{"compound": "monoclinic MgO3Sn", "space_group": "C2/m, No. 12", "method": "r2SCAN meta-GGA", "remark": "without LO-TO splitting", "highest phonon wavenumber at q = 0 (without LO–TO splitting) [1/cm]": 703}